{"formula": "(10-11)-oriented YRh4Ga2Al surface", "sg": "#166", "case": "top layer a half layer of Ga, then Rh", "xc": "DFT (r2SCAN)", "workfunction [eV]": 3.5}
{"formula": "(001)-oriented HfZr3Ga2 surface", "sg": "#42", "case": "top layer 2 Zr, then Hf and, on the other side, top layer Zr, then 2 Ga", "xc": "DFT (r2SCAN)", "γ_avg [J/m^2]": 2.03, "average isotropic surface stress (positive = tensile) [N/m]": 1.5}
{"formula": "ZnO2", "sg": "#205", "case": "substitutional chlorine on the oxygen site", "xc": "r2SCAN with HSE06 band edges", "ZPL energy for electron capture by the 0 charge state [eV]": 2.94, "reorganisation energy λ for electron capture by a centre of charge 0 [eV]": 1.42, "⟨ħω⟩ (e⁻ capture, initial q = 0) [meV]": 43, "lower-bound estimate of the Huang–Rhys parameter S for electron trapping in charge state 0": 32.9, "classical CC-diagram barrier to nonradiative electron trapping by a defect of charge 0 [eV]": 0.41, "peak photon energy emitted if electron capture by the 0 charge state is radiative [eV]": 1.52}
{"formula": "β-Ga2O3", "case": "substitutional titanium on the gallium site complexed with substitutional germanium on the gallium site", "xc": "PBE0", "(2+/+) double donor level above the valence band [eV]": 3.56}